First-principles data

Ra6ThO8 (Fm-3m)
functional: DFT (r2SCAN)
magnetic moment per atom: 0.0 μ_B/atom

HfTiB2 (No. 26), spin-orbit: if heavy
functional: Ziman's formula (on r2SCAN's electron-phonon coupling, with PBEsol's spin-orbit correction)
phonon-limited TCR at 300 K (r2SCAN, including any SOC correction): 0.433 % per K

NdY2Ta3O12 (No. 15)
functional: DFT (r2SCAN)
shear modulus: 72 GPa
Young's modulus of elasticity: 188 GPa

Cs2CuO2 (No. 71)
functional: r2SCAN+U
calculated Eg (direct): 0.58 eV
calculated E_gap with SO coupling: 0.55 eV